Computed values

With PBEsol ΔSCF on r2SCAN+rVV10 geometries, we obtain for a C atom (in CH3; bonded to 3 H, and to Al and 2 Ru of the surface; one of 2 alike) of reacted InMe3 (split into CH3In (on Al and Ru) and 2 × CH3 (on Al and Ru)) on clean (110)-oriented RuAl surface (adsorbate coverage of 1.00 per nm²) (remark: not checked against measurements; other products may be lower) a core-level C 1s binding-energy shift (relative to C bonded to 3 H and In in gaseous InMe3, after adding the adsorbate-free surface's work function) of -0.35 eV.